DFT results

Formula & Theory & Remark & Formation energy with BH3(g), H2O(g), CH4(g) and H2(g) as reference species [eV] \\
\hline
BHOC(CH3)(CHC(CH3)(O)) on Ir(100) & RPBE//rev-vdW-DF2 & the same calculation in rev-vdW-DF2 missed its lab check & 4.28 \\